Simulation summary

[ωB97M-V/SMD//B3LYP-D4] the third transition state in the aqueous cleavage of the Zr-O bond of Zr(OH)3-OZr(OH)3 (a cluster model of ZrO2) by HF, no further explicit waters, etchant at 1 mol/L, a path on which the metal first binds the new group; at this point: Zr-O breaks: Wiberg bond order between the central Zr and the leaving O = 0.03, IAO atomic charge at the Zr centre = 1.86 e, leaving O atom charge (IAO) = -0.84 e
[RPBE//r2SCAN+rVV10] α-Al2O3(0001), chlorinated, 5.1 terminal Cl plus 5.1 bridging OH per nm², reaction O-H* + SiH(NMe2)3 → O-SiH(NMe2)2* + HNMe2 (first ligand exchange), A = 1.37 nm² per surface cell (remark: r2SCAN+rVV10 missed its lab check on barriers; the path ends above the lowest product, and the step's own rise may be far lower): E_a,overall incl. desorption (largest energy increase from any state to a later one) = 4.81 eV
[RPBE on rescaled r2SCAN geometries] Pd2Al3 (P-3m1), unsupported (11-20) film with a thickness of 0.42 nm, made, 2-layer slab at 300 K, current in the [0001] direction (remark: not checked against measurements): G_ball/W = 5.56 G₀/nm, specific ballistic conductance G_b/A = 1.01 ×10¹⁵ S/m², area-normalized ballistic conductance relative to bulk = 2.21, conductivity relative to bulk at the same constant relaxation time = 1.44
[r2SCAN ΔSCF on r2SCAN+rVV10 geometries] bare Cu(111) slab, N atom (in a molecule with no bond to the surface; bonded to H and 2 C) of intact adsorbed pyrrole, coverage = 1.14/nm2 (remark: not checked against measurements; a charge-transfer final state, so the main line may lie higher): core-level N 1s binding-energy shift (relative to N bonded to H and 2 C in gaseous pyrrole, after adding the adsorbate-free surface's work function) = -0.82 eV, final-state (screening) part of the N 1s shift (relative to N bonded to H and 2 C in gaseous pyrrole, after adding the adsorbate-free surface's work function) = -2.62 eV
[LAK on r2SCAN geometries] amorphous In-Zn oxide (In:Zn = 1:5), O atom (neighbours Zn at 1.87 Å (which has 4 O), Zn at 1.89 Å (4 O), In at 2.02 Å (6 O); 2.35 Å from the defect) at an O vacancy holding two H (charge 0; as two H on metals; the missing O was bonded to 2 In and 2 Zn; nearest metals Zn at 2.1 Å, Zn at 2.1 Å, In at 2.2 Å, In at 2.8 Å and Zn at 3.2 Å) (remark: such values missed their lab check; a learned potential made the glass): oxygen-17 quadrupolar coupling C_Q = 4.27 MHz, EFG asymmetry parameter η = 0.49
[r2SCAN on r2SCAN+rVV10 geometries] (111)-oriented TiN with one NH on every N site of the next growth layer, C atom (in C4H10AlO; bonded to H, O and 2 C) of the adsorbed product of the step N-H* + AlMe2(OiPr) → N-AlMe(OiPr)* + CH4, coverage = 1.08/nm2 (remark: an idealized termination; the product may have lower forms; the hole is probably overscreened in this small cell): q_Bader(C) with the core hole (hole charge included) = -0.49 e, Bader electrons gained by the adsorbate upon core-hole creation (overestimates the charge transfer) = 0.42
[DD-PBE0 on HSE06 geometries] hexagonal lanthanum oxide (P-3m1), complex of an aluminum atom occupying a lanthanum lattice site and an yttrium atom occupying a lanthanum lattice site (Al_La–Y_La), charge +1, spin 1/2, about C1 symmetry, nucleus: La with 7 O at 2.35 to 2.69 Å, 2.6 Å from the atom with the most spin (remark: a lower, rearranged state exists): atomic spin population (Voronoi partitioning) = -0.005 electrons
[PBEsol ΔSCF on HSE06 geometries] bilayer of a-HfO2 on top of a-InGa3Zn2O8, Hf atom (bonded to 6 O at 2.04 to 2.22 Å; 5.2 Å from the defect's centre; at the interface) at an O vacancy with added N (charge +4; spin moment 1 μB; at the interface) in a stack (remark: atoms' shifts narrowly missed their lab check; one small model of the interface; the mean of any spin-split line; includes a wider rearrangement of the stack; atoms move off their sites; the frozen core made Hf's shifts 21% too large in test molecules): XPS binding-energy shift of Hf 4f from the same atom's defect-free value = 0.84 eV
[HISS + transition-state theory with a kT/h prefactor] Ga dangling bond (back-bonds to two As and one O) near Al2O3 on In0.5Ga0.5As(001) with a cation-terminated surface, 0.5 Å into the In0.5Ga0.5As from interface 2, the lower cation-terminated (001) face of In0.5Ga0.5As against Al2O3, total charge -1, reaction: Ga-H → H in one of that atom's back bonds (remark: one path at one site in one model; the bonds that change differ from those named; not checked against measurements): log10 k_f (k_f in s⁻¹, ZPE-corrected) at 125 °C = -5.3, log10 k_f (k_f in s⁻¹, ZPE-corrected) at 400 °C = 2.4, log10 of the reverse-reaction rate per second with zero-point vibrational energy correction, 125 °C = 7.9, log10 of the reverse-reaction rate per second with zero-point vibrational energy correction, 400 °C = 10.2
[DFT (r2SCAN)] aminated monoclinic HfO2(001), with 3.8 bridging NH2 and 3.8 bridging OH per nm², recoil ejection of Hf(NH2) from the surface, kick along the outward normal to the group Hf(NH2) as a whole with ligands that it shared with its neighbours, which has 5 Hf-O and 1 N-Hf bonds to the surface and whose Hf lies 2.15 Å below the highest atom, 1.06 nm² cell at 0 K (remark: not checked against measurements): neutral Hf(NH2) removal energy at frozen geometry = 20.36 eV
[PBEsol on r2SCAN geometries] MoC (molybdenum monocarbide) (P-6m2), solute Ca atoms, chemical potentials bounded by the elemental phases or spontaneous vacancy formation, competing compounds not considered (remark: the same calculation in r2SCAN missed its lab check; this route is in doubt): equilibrium E_a for Mo-vacancy-assisted diffusion from the ground-state site, Mo-rich = 8.75 eV, activation energy for Mo-vacancy-mediated diffusion at equilibrium under C-rich conditions, referenced to the most stable site = 8.30 eV
[optB86b-vdW on r2SCAN geometries] TiAl3 (titanium trialuminide) (I4/mmm), scandium atom occupying a titanium lattice site (Sc_Ti), chemical potentials bounded by the elemental phases or spontaneous vacancy formation, competing compounds not considered (remark: not checked against measurements): Sc impurity formation energy in the Ti-rich limit, referenced to bulk Sc = 0.23 eV, Sc impurity formation energy in the Al-rich limit, referenced to bulk Sc = -1.38 eV
[HSE06 ΔSCF on r2SCAN+rVV10 geometries] a-Ta2O5 with OH coverage of 4.7 nm⁻², surface O atom (bonded to 2 Ta; 2.0 Å below the adsorbate-free surface's top heavy atom) beside the adsorbed product of the step O-H* + O-AlEt2* → (O)2AlEt* + C2H6 (earlier: AlEt3 monomer binds at O-H and loses Et as C2H6), coverage = 0.79/nm2 (remark: its lab check passed, but had no case like this; one small patch, and a learned potential made the glass; the surface is metastable, as it has a lower form; the product may have lower forms): binding energy E_b of the oxygen 1s level with respect to the vacuum level of the surface without adsorbates (calibrated to one measured line) = 534.95 eV, O 1s core-level shift with respect to the substrate line = -0.37 eV
[r2SCAN+rVV10] HCOOH adsorbed on Ge(100)-(2×1), with one OH and one H on each dimer, and every OH on the same side of the row, coverage 0.78 per nm², intact: net Bader charge of the adsorbate = -0.05 e, ΔE_vac on adsorption = -0.07 eV
[PBEsol on r2SCAN geometries] ScAl (Pm-3m), Be on Sc's site, rich limits set by the pure elements or spontaneous vacancies, ignoring other compounds (remark: not checked against measurements; may not be converged with the cell's size): Be impurity formation energy in the Sc-rich limit, referenced to bulk Be = 1.68 eV, Be impurity formation energy in the Al-rich limit, referenced to bulk Be = 0.75 eV
[HSE06 on r2SCAN+rVV10 geometries] (Zn, W) co-doped monoclinic Hf0.5Zr0.5O2 (P21/c) with 6.25% Zn and 6.25% W on the cation sites, zero stress, one Hf14Zr14Zn2W2O64 special quasirandom structure (SQS) (remark: not checked against measurements): E_HOMO − E_HOMO(polar Pca2_1 phase), anion-aligned = -0.03 eV, conduction-band offset relative to the polar Pca21 phase (anion-aligned) = -0.04 eV